| crystal | symmetry | case | functional | remark | formation energy [eV/atom] | observed |
|---|---|---|---|---|---|---|
| FeAs4 | C2/m | - | MACE-MPA-0 (machine-learned potential) | - | -0.10 | - |
| CaMg₃Zn | P2₁/m | - | r2SCAN | - | -0.12 | - |
| Sc2BiTe | R-3m | - | PET-MAD-S 1.6 (machine-learned potential) | - | -1.10 | - |
| Mg₄SnTeSe₄ | Cm | - | PET-OMat-S (machine-learned potential) | - | -0.95 | - |
| HfTiGe | P-62m | - | rVV10 | doubtful: it includes the strain energy of another functional's geometry | -0.61 | - |
| LaRhNiSnAs | P4/nmm | - | r²SCAN+rVV10 | doubtful: it includes the strain energy of another functional's geometry | -0.90 | - |
| Ni₃PtSi₈ | Pm-3m | - | r2SCAN | - | -0.34 | - |
| Ti₃AgAl₄ | P2/m | - | r²SCAN+SOC | - | -0.33 | - |
| AcCN₂F | P2₁/m | - | mBEEF | doubtful: it includes the strain energy of another functional's geometry | -1.92 | - |
| Zr₃S₂Se₄ | C2/m | two-dimensional crystal, 1 monolayer | SevenNet-0+D3(BJ) (machine-learned potential) | - | -1.32 | - |
| Nb₂Mn₃Al | P6₃/mmc | - | PBEsol | - | -0.25 | - |
| CsKNaP | P-3m1 | - | PET-OMat-S (machine-learned potential) | doubtful: it relaxed to a cell whose proportions differ from the given one's by over 8% | -0.27 | - |
| La₂Pd₂SiGe₃ | Amm2 | - | PBEsol | - | -0.88 | - |
| Co₄Se₃S₅ | R3 | - | SevenNet-0 (machine-learned potential) | - | -0.30 | - |
| SnGeSb₄Te₈ | C2/m | two-dimensional crystal, 1 monolayer | r²SCAN+rVV10 | - | -0.09 | - |
| ScPSe | P4/nmm | - | PBEsol | - | -1.34 | - |
| MgGaAlO4 | Imma | - | LDA | - | -2.82 | - |
| InBP₂ | P3m1 | - | r²SCAN+SOC | doubtful: it includes the strain energy of another functional's geometry | 0.07 | - |
| SnGe₂Te₆ | C2/c | - | MS1 | doubtful: it includes the strain energy of another functional's geometry | 0.00 | - |
| NaLiInGaS₄ | I-4 | - | PBEsol | - | -0.93 | - |
| Ba₂Au₃Ge | Pmm2 | - | TM | - | -0.56 | - |
| CaScSe₂ | P4/mmm | - | HSE06 | doubtful: it includes the strain energy of another functional's geometry | -1.89 | - |
| Sc₃Si₅ | P-62m | - | MS2 | doubtful: it includes the strain energy of another functional's geometry | -0.51 | Sc3Si5 (AlB2 type, P6/mmm): formation enthalpy -569 kJ/mol (298 K) |
| Sn4Te3Se | Pm-3m | - | mBEEF | - | -0.23 | - |
| Ba₂Cu₃BiO₆ | P4/mmm | - | r2SCAN | - | -1.55 | - |
| orthorhombic CuGeO3 | Pmma | - | MACE-MPA-0 (machine-learned potential) | doubtful: it includes the strain energy of another functional's geometry | -1.31 | - |
| Pb₂Si₄CGe₅ | R3 | - | PET-OMat-S (machine-learned potential) | - | 0.31 | - |
| Mg₃ZnS₂Se₂ | Pm | - | PET-OMat-S (machine-learned potential) | - | -1.17 | - |
| Al6AsSb5 | C2 | - | r2SCAN | - | -0.32 | - |
| Sr₂IrIn₂ | C2/m | - | optB88-vdW | doubtful: it includes the strain energy of another functional's geometry | -0.41 | - |
| ZrSc₂RhCu₂Al₃ | Amm2 | - | vdW-DF3-opt1 | doubtful: it includes the strain energy of another functional's geometry | -0.61 | - |
| Mg₂Rh₃In | P4/mmm | - | rev-vdW-DF2 | doubtful: it includes the strain energy of another functional's geometry | -0.43 | - |